According to r²SCAN+SOC, the TiMoSi4(0 0 1) surface (C2/m, No. 12) (slab thickness = 21.2 Å) has a vacuum work function of 4.37 eV.

At the PBEsol level, the La3RhAu(1 1 0) surface (Cmcm, No. 63) (slab thickness = 11.7 Å) shows a vacuum work function of 2.90 eV.

According to rev-vdW-DF2, the PdAuIn(11-20) surface (R-3m, No. 166) (slab thickness = 6.6 Å) has a vacuum work function of 4.74 eV.

According to HSE06, a (100)-oriented film of Zr2Co2Sn (around 11 Å in thickness, indices relative to the ordered structure's axes, outermost Co exchanged for Fe) (remark: doubtful) has a vacuum work function of 3.59 eV.